Calculations on Ba5As2OTe in P4/mmm (on the lattice of Ba5Sb2OTe) with LAK yield a calculated band gap of 0.97 eV.
Calculations on Cu1 Fe1 Pt6 in P4/mmm with LDA yield an elastic constant C13 of 234.6 GPa, an elastic constant C33 of 373.0 GPa, an elastic constant C44 of 130.7 GPa, a largest spin moment on one atom of 3.053 μB, an orbital moment of the most magnetic element of 0.026 μB and a Poisson's ratio (Hill average) of 0.339.
With r2SCAN+D3(BJ), we obtain for Cl6 In1 Tl1 in C2 an electron effective mass of 0.84 electron masses.
Calculations on Ta1 Ti5 in P-62m (+2.4% strain applied along the [0001] axis) with mTASK yield a density of states within about 0.2 eV of the Fermi level of 1.218 states/eV per atom.
Calculations on Ta4V in I4/m with optB86b-vdW yield a density of states within about 0.2 eV of the Fermi level of 1.488 states/eV per atom.
Calculations on Au1 Br2 Cs1 in P4/nmm with mTASK yield an electron effective mass of 0.28 electron masses.
With HSE06, we obtain for BeCd6Te7 in R3 a calculated band gap of 1.79 eV.
Calculations on ZnGeN2 (zinc germanium dinitride) in R-3m with r2SCAN yield a calculated band gap of 0.00 eV. Measurements on ZnGeN2 (Pna21) find a band gap of 3.3 eV (approximate value).
With HSE06, we obtain for Cd5 O12 V4 in C2/c (at the lattice parameters of V4Mn5O12) a magnetic moment of 0.29 μB per atom.
With PBEsol+DMFT, we obtain for C4 Co1 Hg1 N4 Se4 in I-4 ((001) in-plane biaxial strain of +1.6%) a largest lasting moment of a d shell in the paramagnet of 2.788 μB and a largest instantaneous moment of a d shell of 2.839 μB.
With HSEsol, we obtain for CaAl2O4 in P21/m a calculated smallest direct gap of 6.771 eV.
With r2SCAN, we obtain for Nb5 Ta2 in I4/mmm a density of states within about 0.2 eV of the Fermi level of 1.388 states/eV per atom.
With PET-OMat-S (machine-learned potential), we obtain for Bi2 Se2 Sn1 Te2 in I-4m2 a lowest optical phonon at the zone centre (negative if imaginary) of -105.2 cm⁻¹.
With PBEsol, we obtain for Br2 Cl2 Rb2 Zn1 in I4/mmm a lowest optical phonon at the zone centre (negative if imaginary) of 50.23 cm⁻¹.
Calculations on Fe3 Ni5 in R-3m (+1.6% equibiaxial strain in (0001), other strain components zero) with PBEsol yield a calculated band gap of 0.00 eV.
Calculations on K1 Te2 Ti1 in R3m (at the lattice parameters of KZrTe2) with TPSS yield a density of states within about 0.2 eV of the Fermi level of 0.668 states/eV per atom, a mean Fermi velocity of 1.015 10⁵ m/s, a spin polarisation near the Fermi level of 99.10 % and a largest spin moment on one atom of 0.889 μB.
Calculations on Cu1 Fe1 Pt1 Zn1 in I-4m2 with PBEsol (remark: doubtful) yield a magnetocrystalline anisotropy (positive for an easy axis) of -0.351 meV/atom.
Calculations on Al1 F6 Na2 in P-3m1 (under an applied pressure of 15 GPa) with PET-MAD-S 1.6 (machine-learned potential) yield a volume of 9.3 Å³ per atom.
Calculations on As1 Cd1 K4 P1 in R3m with r2SCAN yield a hole mass (harmonic mean over directions) of 2.157 m_e.
With HSE06, we obtain for ordered Cs2Zn0.5Cd0.5SbH in Pm ([001] axis strained by +1%, remaining dimensions unchanged) a calculated smallest direct gap of 1.887 eV.
With MACE-MPA-0 (machine-learned potential), we obtain for Ca5Tl4Sn in P4/mmm a bulk modulus of 30 GPa.
Calculations on cyclohexasulfur (elemental sulfur) with evGW@r2SCAN yield a calculated band gap of 4.69 eV. In experiments on S (Fddd), the band gap is 2.5 eV.
Calculations on NiTiO3 (nickel titanium oxide) in R-3 (ordered R-3 structure with 62% unlike-atom pairs) with PET-OMat-S (machine-learned potential) (remark: not the ground state) yield an energy relative to the R-3 order with 25% unlike pairs of 74.41 meV/atom.
With rMS-RPBEl, we obtain for PtAuAs2 in P-3m1 a formation energy of -0.15 eV per atom.